Crystal	Case	Method	Remark	⁷¹Ga quadrupole coupling C_Q (eQV_zz/h) [MHz]
amorphous InGaZnO4 (cooled at 3 K/ps)	Ga atom (bonded to 4 O; 3.41 Å from the defect) at an O vacancy holding one H (charge -1; as H on metal; the missing O was bonded to 2 In and 1 Ga; nearest metals Ga at 1.5 Å, In at 1.8 Å, In at 2.3 Å, Zn at 3.1 Å and Zn at 3.2 Å)	LAK on r2SCAN geometries	such values missed their lab check; a learned potential made the glass; it may ionize in a larger cell; metals trap two of the electrons, and in HSE06 such forms are almost never as stable as charge +1	-16.9